Calculations on a Si vacancy defect (VSi) in beta-Si$_3$N$_4$ (space group P6$_3$/m) (charge state -2, at the N site with 3 Si neighbors at 1.73 Å) with r2SCAN yield a Bader charge on a single N atom at 4.9 Å from the defect centre of -2.32 e.

Calculations on a defect pair of Mg replacing Al and H in an interstitial position (Mg$_\text{Al}$–H$_\text{i}$) in AlN (charge state 0) with r2SCAN yield a Bader charge on a single N atom at 3.4 Å from the defect centre of -2.39 e and a mean Bader charge per atom for 3 Al atoms lying 3.9 Å from the defect center of 2.40 e.

Calculations on an N atom (in C12H33HfN4; bonded to H, 2 C and Hf; donating an H bond to O) of reacted Hf(NEtMe)4 (turned into C12H33HfN4 (with H from the slab, on O)) on amorphous SiO$_2$ bearing 4.1 OH groups per square nanometer (adsorption density 0.69 nm⁻²) with r²SCAN on r²SCAN+rVV10 geometries (remark: one small patch, and a learned potential made the glass; the surface is metastable, as it has a lower form; other products may be lower) yield a Bader atomic charge q(N) in the electronic ground state of -1.18 e, a Bader charge on N in the core-hole state, including the charge of the hole of -1.19 e and an adsorbate Bader electron gain in the core-hole state (overstates charge transfer) of 0.06.

Calculations on an N atom (in C6H18N3Si; bonded to 2 C and Si) of reacted SiH(NMe2)3 (split into C6H18N3Si (on Ru) and H (on Ru)) on pristine Ru(0001) (adsorption density 0.99 nm⁻²) with r²SCAN on r²SCAN+rVV10 geometries (remark: other products may be lower) yield a Bader atomic charge q(N) in the electronic ground state of -1.54 e.

With r²SCAN on r²SCAN+rVV10 geometries, we obtain for a surface N atom (bonded to 4 Ga; 0.8 Å below the surface's top heavy atom; N-Ga 1.88 to 1.99 Å; one of 9 alike) of GaN(0001), with H on three in four of the top Ga atoms (remark: the slab has an unscreened polarization field) a Bader atomic charge q(N) in the electronic ground state of -1.59 e and a Bader charge on N in the core-hole state, including the charge of the hole of -1.34 e.

Calculations on an N atom (bonded to H and 2 Si, and to Ta of the surface) of intact adsorbed SiMe3(NHSiMe3) on uncovered, distorted (100) face of TaN in its cubic phase (adsorption density 0.65 nm⁻²) with r²SCAN on r²SCAN+rVV10 geometries (remark: the thin slab distorts; the surface is metastable, as it has a lower form; at best metastable, as a reacted form is lower; the hole is probably overscreened in this small cell) yield a Bader charge on N in the core-hole state, including the charge of the hole of -1.62 e and an adsorbate Bader electron gain in the core-hole state (overstates charge transfer) of 0.52.

With r²SCAN on r²SCAN+rVV10 geometries, we obtain for an N atom (bonded to H, and to O of the surface; accepting 2 H bonds from O) of intact adsorbed NH on α-Al$_2$O$_3$ (0001) (hydroxylated, bridging OH: 15.3 nm⁻²) (adsorption density 0.73 nm⁻²) (remark: at best metastable, as a reacted form is lower) a Bader atomic charge q(N) in the electronic ground state of -0.72 e.

Calculations on an N atom (bonded to 3 Si, and to Hf of the surface) of intact adsorbed trisilylamine on hydroxyl-covered monoclinic HfO$_2$($\bar{1}$11) with OH densities of 2.3 nm⁻² (terminal) and 2.3 nm⁻² (bridging) (adsorption density 0.76 nm⁻²) with r²SCAN on r²SCAN+rVV10 geometries yield a Bader atomic charge q(N) in the electronic ground state of -2.25 e, a Bader charge on N in the core-hole state, including the charge of the hole of -1.72 e and an adsorbate Bader electron gain in the core-hole state (overstates charge transfer) of 0.22.